thermal ALD of CoSi2 on Si-terminated CoSi2(111) using Co(iPr-dad)2 followed by Si2H6, doses: 10 Pa for 2 s then 100 Pa for 10 s, with 5 s purges, iPr-dad: 1,4-diisopropyl-1,4-diazabutadiene by a mean-field microkinetic model on optB88-vdW//rev-vdW-DF2 (worse than guessing on published processes) (remark: this model missed its lab check; growth from the precursor alone may be false; the model has no sink for the precursor's carbon, so any that stays limits growth; no growth of CoSi2, with solid Si3N4 favoured; that may be false, as this functional puts deposition too far uphill) -> net growth per cycle (GPC) of Co at 200 °C 0.00 atoms/nm², net growth per cycle (GPC) of Si at 200 °C 0.00 atoms/nm², net growth per cycle (GPC) of Co at 300 °C 0.00 atoms/nm², net growth per cycle (GPC) of Si at 300 °C 0.00 atoms/nm²
CoSi atomic layer deposition (thermal, dose order CoCp(CO)2, Si3H8, starting surface Co/Si-terminated CoSi(100)), doses: 10 Pa for 2 s then 100 Pa for 10 s, with 5 s purges by a mean-field microkinetic model on rev-vdW-DF2 (worse than guessing on published processes) (remark: this model missed its lab check; growth from the precursor alone may be false; the model has no sink for the precursor's carbon, so any that stays limits growth; no growth of CoSi, with solid C favoured; that may be false, as this functional puts deposition too far uphill) -> net growth per cycle (GPC) of Co at 100 °C 0.00 atoms/nm², net growth per cycle (GPC) of Si at 100 °C 0.00 atoms/nm², net growth per cycle (GPC) of Co at 200 °C 0.00 atoms/nm², net growth per cycle (GPC) of Si at 200 °C 0.00 atoms/nm²